First-principles data

gas-phase insertion reaction of SiH2 with Pt(CH3)2(CO)2 giving Pt(SiH2CH3)(CH3)(CO)2 / ωB97X-D3(BJ) / reaction entropy at 298 K and 1 bar: -157.2 J/(mol K) / zero-point contribution to the reaction enthalpy: 16.3 kJ/mol
gas-phase abstraction reaction of Br atoms with SiH2(CH3)2 to give SiH(CH3)2 and HBr / ωB97X-D3(BJ) / reaction entropy at 298 K and 1 bar: 34.2 J/(mol K) / zero-point contribution to the reaction enthalpy: -8.9 kJ/mol
gas-phase oxidative addition of Si2H6 to Ni(PF3)3 to form Ni(SiH3)2(PF3)3 / ωB97X-D3(BJ) / reaction entropy at 298 K and 1 bar: -208.9 J/(mol K) / zero-point contribution to the reaction enthalpy: 12.6 kJ/mol
gas-phase reaction Ru(C2H5)Cp(CO) + Si(CH3)(OSiH3)3 → Ru(Si(OSiH3)3)(C2H5)(CH3)Cp(CO), second reactant: a molecular model of a methyl; surface modeled: a low-k organosilicate / ωB97X-D3(BJ) / reaction entropy at 298 K and 1 bar: -214.0 J/(mol K) / zero-point contribution to the reaction enthalpy: 13.3 kJ/mol